First-principles data

Within rMS-RPBEl, B4Fe4PdPt [P4/m] is found to have a net magnetic moment μ of 0.9 Bohr magnetons per atom.

Within PBEsol+SOC, the (100) face of Ge2Rh2Tb [I4/mmm] (8.2 Å thick) is found to have a net magnetic moment μ of 1.1 Bohr magnetons per atom.

Co4GaInY4 [C2] was studied in PBEsol, where its net magnetic moment μ equals 0.1 Bohr magnetons per atom.

The (10-10) face of FeNi2 [P-62m] (5.9 Å thick) was studied in PBEsol, where its net magnetic moment μ equals 1.4 Bohr magnetons per atom.

Ag2Br6Ru [R-3] was studied in BEEF-vdW, where its net magnetic moment μ equals 0.2 Bohr magnetons per atom.

Within HSE06, the (101) face of Co3Ni2Pd [P4/mmm] (4.9 Å thick) is found to have a net magnetic moment μ of 1.4 Bohr magnetons per atom.

As2Mn7P2 [Amm2] was studied in BEEF-vdW, where its net magnetic moment μ equals 1.5 Bohr magnetons per atom.

Within PBEsol, CuO6Sr2W [I4/m] is found to have a net magnetic moment μ of 0.1 Bohr magnetons per atom.

Within HSE06, a sheet of rhombohedral CrCl3 [R-3] (2 layers) is found to have a net magnetic moment μ of 0.8 Bohr magnetons per atom.

The (100) face of NiO3Se [Pnma] (5.8 Å thick) was studied in HISS (remark: not the ground state), where its net magnetic moment μ equals 0.4 Bohr magnetons per atom.

The (100) face of CuNi [Pnma] (7.0 Å thick) was studied in r²SCAN, where its net magnetic moment μ equals 0.3 Bohr magnetons per atom.

The (110) surface of FePt4 [I4/m] (4.3 Å film) was studied in r²SCAN, where its net magnetic moment μ equals 1.0 Bohr magnetons per atom.